First-principles data

SrK2O2 (C2/m) by HSE12 → calculated band gap 1.69 eV
SbSeCl (P3m1) by rev-vdW-DF2 → calculated band gap 0.84 eV
TlNaCdSnS4 (I-4) by SCAN → calculated band gap 2.34 eV
ordered Mg0.5Cd0.25Zn0.25O (Cm) by HSE06 → calculated band gap 2.97 eV